Compound, Space group, Case, Theory, Remark, E_onset (α = 10 μm⁻¹) [eV], R at 589 nm [%], Optical constant n at 589 nm, Im(ñ) at 589 nm, Optical constant n at 193 nm, Im(ñ) at 193 nm, experiment
Zn2BiSbO6, "R-3, no. 148", -, GW (G0W0@r²SCAN), -, 4.496, 12.59, 2.100, 0.000, 2.148, 1.029, -
MgTe, F-43m, -, LDA, -, 3.434, 22.09, 2.774, 0.000, 1.411, 2.526, -
pyrochlore Bi2Sn2O7, "Fd-3m, no. 227", -2% uniaxial strain along [110], PBEsol, -, 3.491, 20.35, 2.643, 0.000, 1.765, 1.897, -
SrHfSe3, "Amm2, no. 38", -, r²SCAN, -, 1.786, 33.63, 3.571, 0.792, 2.199, 1.421, -
NaLi2AcP2, "P-3m1, no. 164", +1.6% uniaxial strain along [0001], SCAN, -, 1.802, 32.31, 3.458, 0.750, 1.329, 2.442, -
Ga2Al3P5, "Cm, no. 8", -1.5% uniaxial strain along [100], r²SCAN, -, 3.496, 26.80, 3.147, 0.000, 1.634, 3.049, -
YScO3, "Pnma, no. 62", "-3% uniaxial strain along [001], other dimensions held", HSE12s, -, 7.132, 10.82, 1.981, 0.000, 2.421, 0.000, -
LuScCu2O2Se2, P4mm, -4.5% uniaxial strain along [110], PBEsol, -, 2.104, 35.64, 3.903, 0.467, 2.189, 2.292, -
Sr5Ge3O8, "I4mm, no. 107", -, HSE06, -, 2.965, 17.57, 2.444, 0.000, 2.037, 0.928, -
Mg4ZnHgAs4, P3m1, -3% uniaxial strain along [0001], HSEsol, -, 1.811, 41.02, 4.304, 1.027, 1.218, 2.629, -
Pb3SeTe2, I4/mmm, -, r²SCAN, -, 1.504, 61.06, 6.468, 3.266, 1.302, 1.210, -
B4BiAsSb2, "Amm2, no. 38", -0.8% biaxial strain in the (001) plane, PBEsol, -, 2.579, 36.94, 4.097, 0.083, 1.517, 3.276, -
Al3BNP3, Cm, -, r²SCAN, -, 2.821, 27.97, 3.240, 0.131, 2.184, 2.679, -
Al5Ga3N8, C222, -, HSE06, -, 6.021, 15.30, 2.285, 0.000, 2.903, 0.261, -
downeyite (SeO2), -, -2.4% uniaxial strain along [100], r²SCAN+D3(BJ), -, 4.382, 13.37, 2.153, 0.000, 1.968, 1.241, unstrained SeO2 (P42/mbc): refractive index 1.76 (at 589 nm)
BiF3, "P63/mmc, no. 194", at 10 GPa, BEEF-vdW, -, 5.752, 11.05, 1.996, 0.000, 2.821, 1.137, BiF3 (phase not stated) at ambient pressure: refractive index 1.74 (at 589 nm)
SiSn, "P3m1, no. 156", -, PBEsol, -, 1.614, 49.67, 5.188, 1.715, 0.701, 2.253, -
Xe, "Fm-3m, no. 225", -, LDA, -, 6.493, 4.586, 1.545, 0.000, 1.909, 0.145, "Xe (solid, Fm-3m): refractive index 1.443 (at 546.1 nm, solid at the triple point)"
antifluorite Mg2Ge, Fm-3m, +2% uniaxial strain along [001], HSE06, -, 2.223, 43.23, 4.830, 0.211, 0.671, 2.325, "unstrained Mg2Ge (Fm-3m): refractive index 3.9 (at 550 nm, approximate value)"
Rb2KCu3Sb2, "R-3m, no. 166", -, HSE06, -, 2.596, 25.57, 3.046, 0.030, 1.136, 1.359, -
TiS2O6, P-3m1, on the lattice of ZrS2O6, HSE06+D3(BJ), -, 3.498, 13.35, 2.151, 0.000, 0.667, 0.877, -
Pb2Cd3SnS6, "P3m1, no. 156", on the lattice of Pb2Cd3SnSe6, HSE06, "doubtful: a control may not isolate what it is meant to, or may not be quite as described", 2.131, 35.72, 3.923, 0.417, 1.258, 1.676, -
ScWN3, "Pmc21, no. 26", -, r²SCAN, -, 2.680, 31.75, 3.581, 0.021, 2.100, 2.075, -
CO2, "P42/mnm, no. 136", at 4 GPa, rev-vdW-DF2, -, 7.388, 6.895, 1.712, 0.000, 2.137, 0.000, "CO2 (solid, Pa-3) at ambient pressure: refractive index 1.41 (at 589 nm)"